Simulation summary

| Compound | Symmetry | Case | Functional | Remark | Result |
|---|---|---|---|---|---|
| CdTe (cadmium(II) telluride) | - | Cd-site vacancy (VCd), net spin 0 μB at charge 0 and 1 μB at charge -1 | DD-r²SCAN | one charge is never the lowest (negative U); one vibration describes it poorly; such values missed their lab check | effective phonon energy (charge 0, along the 0/-1 configuration coordinate) 16 meV; Huang Rhys factor (charge -1, from the geometry of charge 0) 110; effective phonon energy (charge -1, along the 0/-1 configuration coordinate) 14 meV |
| AlN (aluminium nitride) | - | vacancy–Zn defect pair (VAl–ZnAl), net spin 3 μB at charge +1 and 2 μB at charge 0 | DFT-r2SCAN | the same atoms are lower as another defect; the spin is unsure; may be a broken-symmetry spin state; such values missed their lab check | effective phonon energy (charge +1, along the +1/0 configuration coordinate) 41 meV; relaxation energy (charge 0, from the geometry of charge +1) 0.49 eV; Huang Rhys factor (charge 0, from the geometry of charge +1) 7.7; effective phonon energy (charge 0, along the +1/0 configuration coordinate) 48 meV; emission width at 0 K (electron capture at charge +1) 0.45 eV |
| HfZrO4 | Pc | Sr on Hf's site, net spin 2 μB at charge +2 and 1 μB at charge +1 | DFT-r2SCAN | the same atoms are lower as another defect; such values missed their lab check | effective phonon energy (charge +2, along the +2/+1 configuration coordinate) 24 meV; relaxation energy (charge +1, from the geometry of charge +2) 1.05 eV; Huang Rhys factor (charge +1, from the geometry of charge +2) 31; effective phonon energy (charge +1, along the +2/+1 configuration coordinate) 28 meV; emission width at 0 K (electron capture at charge +2) 0.42 eV |
| monoclinic hafnium(IV) oxide | - | Zr–La defect pair (ZrHf–LaHf), net spin 3 μB at charge +2 and 2 μB at charge +1 | HISS | such values missed their lab check | effective phonon energy (charge +2, along the +2/+1 configuration coordinate) 26 meV; relaxation energy (charge +1, from the geometry of charge +2) 1.48 eV; Huang Rhys factor (charge +1, from the geometry of charge +2) 46; effective phonon energy (charge +1, along the +2/+1 configuration coordinate) 28 meV; emission width at 0 K (electron capture at charge +2) 0.55 eV |
| HfSiO4 | I41/amd | Zn on Hf's site, net spin 2 μB at charge +2 and 1 μB at charge +1 | DD-r²SCAN | the same atoms are lower as another defect; such values missed their lab check | effective phonon energy (charge +2, along the +2/+1 configuration coordinate) 29 meV; relaxation energy (charge +1, from the geometry of charge +2) 1.59 eV; Huang Rhys factor (charge +1, from the geometry of charge +2) 41; effective phonon energy (charge +1, along the +2/+1 configuration coordinate) 34 meV; emission width at 0 K (electron capture at charge +2) 0.62 eV |
| wurtzite GaN | P63mc | Cd on Ga's site next to Cd on Ga's site, net spin 3 μB at charge +1 and 2 μB at charge 0 | DD-r²SCAN | the spin is unsure; such values missed their lab check | effective phonon energy (charge +1, along the +1/0 configuration coordinate) 29 meV; relaxation energy (charge 0, from the geometry of charge +1) 0.41 eV; Huang Rhys factor (charge 0, from the geometry of charge +1) 9.2; effective phonon energy (charge 0, along the +1/0 configuration coordinate) 35 meV; emission width at 0 K (electron capture at charge +1) 0.35 eV |
| Si (elemental silicon) | - | O–Al defect pair (O<sub>i</sub>–Al<sub>Si</sub>), net spin 1 μB at charge 0 and 0 μB at charge -1 | DFT-HSE06 | one charge is never the lowest (negative U); such values missed their lab check | effective phonon energy (charge 0, along the 0/-1 configuration coordinate) 22 meV; relaxation energy (charge -1, from the geometry of charge 0) 0.26 eV; Huang Rhys factor (charge -1, from the geometry of charge 0) 9.0; effective phonon energy (charge -1, along the 0/-1 configuration coordinate) 29 meV; emission width at 0 K (electron capture at charge 0) 0.20 eV |
| rutile titanium(IV) oxide | - | Ga substituting for Ti (GaTi), net spin 2 μB at charge +1 and 1 μB at charge 0 | DFT-HSE06 | depends on the cell's size; such values missed their lab check | effective phonon energy (charge +1, along the +1/0 configuration coordinate) 28 meV; relaxation energy (charge 0, from the geometry of charge +1) 1.38 eV; Huang Rhys factor (charge 0, from the geometry of charge +1) 38; effective phonon energy (charge 0, along the +1/0 configuration coordinate) 32 meV; emission width at 0 K (electron capture at charge +1) 0.51 eV |
| alpha-aluminum(III) oxide | R-3c, rhombohedral | vacancy–C defect pair (VO–CAl), net spin 1 μB at charge -2 and 0 μB at charge -3, in a metastable form at charge -2 | DD-r²SCAN | it has rearranged away from the named sites; the same atoms are lower as another defect; one charge is never the lowest (negative U); a lower electronic state was found; one vibration describes it poorly; such values missed their lab check | effective phonon energy (charge -2, along the -2/-3 configuration coordinate) 36 meV; Huang Rhys factor (charge -3, from the geometry of charge -2) 100; effective phonon energy (charge -3, along the -2/-3 configuration coordinate) 49 meV; emission width at 0 K (electron capture at charge -2) 0.64 eV |
| cubic zinc monosulfide | - | P substituting for S (PS), net spin 1 μB at charge +2 and 0 μB at charge +1 | DFT-r2SCAN | one charge is never the lowest (negative U); the spin is unsure; one charge would lose its carrier to a band; such values missed their lab check | effective phonon energy (charge +2, along the +2/+1 configuration coordinate) 11 meV; relaxation energy (charge +1, from the geometry of charge +2) 0.54 eV; Huang Rhys factor (charge +1, from the geometry of charge +2) 28; effective phonon energy (charge +1, along the +2/+1 configuration coordinate) 17 meV; emission width at 0 K (electron capture at charge +2) 0.26 eV |
| InGaZnO<sub>4</sub> (indium gallium zinc oxide) | P2/m, monoclinic | F–Si defect pair (F<sub>i</sub>–Si<sub>Ga</sub>), with its cations ordered, net spin 1 μB at charge +1 and 0 μB at charge 0, in a metastable form at charge 0 | DFT-HSE06 | the same atoms are lower as another defect; one vibration describes it poorly; such values missed their lab check | effective phonon energy (charge +1, along the +1/0 configuration coordinate) 18 meV; Huang Rhys factor (charge 0, from the geometry of charge +1) 56; effective phonon energy (charge 0, along the +1/0 configuration coordinate) 34 meV |
| baddeleyite (zirconium(IV) oxide) | - | Ag substituting for Zr (AgZr), net spin 1 μB at charge +2 and 0 μB at charge +1, in a metastable form at charge +1 | DFT-r2SCAN | the same atoms are lower as another defect; one charge would lose its carrier to a band; such values missed their lab check | effective phonon energy (charge +2, along the +2/+1 configuration coordinate) 27 meV; relaxation energy (charge +1, from the geometry of charge +2) 0.84 eV; Huang Rhys factor (charge +1, from the geometry of charge +2) 19; effective phonon energy (charge +1, along the +2/+1 configuration coordinate) 37 meV; emission width at 0 K (electron capture at charge +2) 0.52 eV |